Calculated properties

crystal & symmetry & system & theory & remark & result \\
\hline
amorphous Al2O3 with 7.2 OH per nm² & - & C atom (bonded to 3 H and C) of intact adsorbed acetic acid, coverage 0.90 per nm² & PBEsol ΔSCF on r2SCAN+rVV10 geometries & not checked against measurements; one small patch, and a learned potential made the glass; the surface is metastable, as it has a lower form & BE(C 1s) − BE(C 1s, C bonded to 3 H and C in AcOH gas) -0.45 eV \\
clean NiAl(110) slab & - & C atom (bonded to H and 2 C, and to Ni of the surface; one of 4 alike) of intact adsorbed CpH, coverage 1.08 per nm² & RPBE ΔSCF on r2SCAN+rVV10 geometries & not checked against measurements & core-level C 1s binding-energy shift (relative to C bonded to H and 2 C in gaseous CpH, 1.35 and 1.49 Å from its heavy neighbours, after adding the adsorbate-free surface's work function) -1.12 eV \\
α-quartz silica & P3$_2$21 & fluorine-for-oxygen substitution complexed with a carbon-for-silicon substitution, charge -1, atom: C with 3 O at 1.41 to 1.46 Å and 1 Si at 2.15 Å, part of the defect & r2SCAN ΔSCF & such values missed their lab check & C 1s XPS chemical shift vs. C on the Si site (q = 0) -3.98 eV; initial-state component of the C 1s XPS chemical shift, referenced to carbon substituting for silicon in the 0 charge state -3.49 eV; core-hole screening contribution to the C 1s binding-energy shift with respect to substitutional C_Si with charge 0 -0.49 eV \\
Mo(110), with half a layer of O in threefold hollows (2×1) & - & C atom (bonded to H and 2 C; C-C 1.39 to 1.46 Å) of intact adsorbed MgCp2, coverage 0.89 per nm² & PBEsol ΔSCF on r2SCAN+rVV10 geometries & not checked against measurements; partly dissociated, with a bond stretched by over 18% & core-level C 1s binding-energy shift (relative to C bonded to H, 2 C and Mg in gaseous MgCp2, after adding the adsorbate-free surface's work function) -0.91 eV \\